Computed values

[PBEsol (partly with r²SCAN force constants) + T-matrix and Boltzmann transport] ZnInGaO4 (space group R3m), Ce on Zn's site, ordered model, charge +2, no free-carrier scattering, 1e20 defects/cm³, averaged over directions (remark: the same calculation in r2SCAN missed its lab check on dopants that give free carriers; the defect's scattering is probably a little low; the real, disordered material conducts heat much less well): phonon thermal conductivity at 200 K = 19.9 W/m-K, phonon thermal conductivity at 400 K = 10.4 W/m-K, phonon thermal conductivity at 600 K = 7.31 W/m-K
[r²SCAN + T-matrix and Boltzmann transport] ZnO (zinc oxide), manganese atom occupying a zinc lattice site (Mn_Zn), defect conc. 1E20/cm³, zero charge, 5 unpaired e⁻, directional avg. (remark: this method missed its lab check; leaves out scattering by the defect's spin or reorientation): phonon thermal conductivity at 200 K = 76.3 W/m-K, phonon thermal conductivity at 400 K = 32.0 W/m-K, phonon thermal conductivity at 600 K = 19.3 W/m-K
[r²SCAN + T-matrix and Boltzmann transport] rutile SnO2 (space group P42/mnm), Cr on Sn's site, neutral, 2 unpaired electrons, 1e20 defects/cm³, averaged over directions (remark: this method missed its lab check; leaves out scattering by the defect's spin or reorientation): phonon thermal conductivity at 200 K = 60.3 W/m-K, phonon thermal conductivity at 400 K = 28.9 W/m-K, phonon thermal conductivity at 600 K = 19.0 W/m-K
[PBEsol (partly with r²SCAN force constants) + T-matrix and Boltzmann transport] GaN (gallium nitride), aluminum interstitial (Alᵢ), defect charge +1, conc. 1E20 cm-3, w/o free-carrier scattering, directional avg. (remark: the same calculation in r2SCAN missed its lab check on dopants that give free carriers; the defect's scattering is probably a little low; rough, as an atom is too loosely held to be harmonic): phonon thermal conductivity at 200 K = 113 W/m-K, phonon thermal conductivity at 400 K = 66.7 W/m-K, phonon thermal conductivity at 600 K = 49.9 W/m-K
[r²SCAN + T-matrix and Boltzmann transport] cubic BN, cobalt atom occupying a boron lattice site (Co_B), charge q = 0, 2S = 2, n_def = 1×10²⁰ cm⁻³ (remark: this method missed its lab check; leaves out scattering by the defect's spin or reorientation; rough, as its electronic state depends on the k-points; the force constants are rough): phonon thermal conductivity at 200 K = 433 W/m-K, phonon thermal conductivity at 400 K = 257 W/m-K, phonon thermal conductivity at 600 K = 225 W/m-K
[PBEsol (partly with r²SCAN force constants) + T-matrix and Boltzmann transport] zinc-blende AlP (space group F4̄3m), zinc interstitial (Znᵢ), N_defect = 1e20 cm^-3, charge state +2, free-carrier scattering omitted (remark: the same calculation in r2SCAN missed its lab check on dopants that give free carriers; the defect's scattering is probably a little low): phonon thermal conductivity at 200 K = 54.6 W/m-K, phonon thermal conductivity at 400 K = 30.1 W/m-K, phonon thermal conductivity at 600 K = 21.4 W/m-K
[PBEsol (partly with r²SCAN force constants) + T-matrix and Boltzmann transport] ZnTe (zinc telluride), carbon atom occupying a zinc lattice site (C_Zn), neutral, defect concentration 1 × 10²⁰ cm⁻³ (remark: the same calculation in r2SCAN missed its lab check; from a small supercell, whose images affect the defect strongly): phonon thermal conductivity at 200 K = 14.6 W/m-K, phonon thermal conductivity at 400 K = 8.69 W/m-K, phonon thermal conductivity at 600 K = 5.99 W/m-K
[r²SCAN + T-matrix and Boltzmann transport] AlAs (aluminum arsenide), fluorine interstitial (Fᵢ), N_defect = 1e20 cm^-3, charge state -1, free-carrier scattering omitted (remark: this method missed its lab check on dopants that give free carriers; the defect's scattering is probably a little low): phonon thermal conductivity at 200 K = 63.3 W/m-K, phonon thermal conductivity at 400 K = 35.7 W/m-K, phonon thermal conductivity at 600 K = 25.3 W/m-K
[HSE06 (partly with r²SCAN force constants) + T-matrix and Boltzmann transport] zinc-blende BP (space group F-43m), interstitial Ti, charge +1, 3 unpaired electrons, no free-carrier scattering, 1e20 defects/cm³ (remark: the same calculation in r2SCAN missed its lab check on dopants that give free carriers; leaves out scattering by the defect's spin or reorientation): phonon thermal conductivity at 200 K = 323 W/m-K, phonon thermal conductivity at 400 K = 152 W/m-K, phonon thermal conductivity at 600 K = 110 W/m-K